* Co-Pd-Ni compound CoPdNi<sub>2</sub> (space group I-4m2): rMS-RPBEl density of states within about 0.2 eV of the Fermi level 0.969 states/eV per atom, mean Fermi velocity 2.772 10⁵ m/s, spin polarisation near the Fermi level -69.76 %, largest spin moment on one atom 1.914 μB
* Pt-Ag compound PtAg<sub>2</sub> (space group P-3m1), (10-11) face, 4.6 Å thick layer: r2SCAN density of states within about 0.2 eV of the Fermi level 0.447 states/eV per atom
* U-Ni-Al compound U<sub>2</sub>Ni<sub>3</sub>Al (space group P6<sub>3</sub>/mmc), (10-10) face, 8.9 Å thick layer: PBEsol density of states within about 0.2 eV of the Fermi level 1.872 states/eV per atom, spin polarisation near the Fermi level 24.77 %, largest spin moment on one atom 0.769 μB
* ordered CoSn<sub>0.5</sub>Ge<sub>0.5</sub> (space group P2<sub>1</sub>/c), (001) face, 5.4 Å thick layer: HISS density of states within about 0.2 eV of the Fermi level 0.184 states/eV per atom, spin polarisation near the Fermi level 60.64 %, largest spin moment on one atom 1.985 μB
* Sc-Ni-Zn compound Sc<sub>6</sub>NiZn<sub>5</sub> (space group Cmmm), (010) face, 20.8 Å thick layer: SOGGA density of states within about 0.2 eV of the Fermi level 0.826 states/eV per atom
* calcium nickel silver germanide CaNiAgGe (space group P4/nmm), (100) face, 7.9 Å thick layer: PBEsol density of states within about 0.2 eV of the Fermi level 0.414 states/eV per atom
* Ca-In compound Ca<sub>9</sub>In<sub>4</sub> (space group I4/m), (101) face, 14.7 Å thick layer: MS-B86bl density of states within about 0.2 eV of the Fermi level 0.718 states/eV per atom
* B<sub>2</sub>C<sub>2</sub>HfSr (space group P-3m1), (11-20) face, 8.9 Å thick layer: r2SCAN density of states within about 0.2 eV of the Fermi level 0.298 states/eV per atom
* strontium silver selenide SrAg<sub>5</sub>Se<sub>4</sub> (space group Immm): MVS density of states within about 0.2 eV of the Fermi level 0.485 states/eV per atom
* Pt-Cu-Sn compound Pt<sub>4</sub>CuSn (space group C2/m), (100) face, 4.4 Å thick layer: r2SCAN (remark: doubtful) density of states within about 0.2 eV of the Fermi level 1.041 states/eV per atom
* Ti-Ta-Ru compound Ti<sub>3</sub>TaRu<sub>4</sub> (space group P4/mmm), (110) face, 4.3 Å thick layer: PBEsol (remark: doubtful) density of states within about 0.2 eV of the Fermi level 0.692 states/eV per atom
* Ba-Pd-Cu compound Ba<sub>3</sub>Pd<sub>3</sub>Cu, thin film exposing the (001) face, ca. 15 Å thick, in the ordered crystal's own setting, outermost Pd sites occupied by Au: vdW-DF-cx density of states within about 0.2 eV of the Fermi level 0.575 states/eV per atom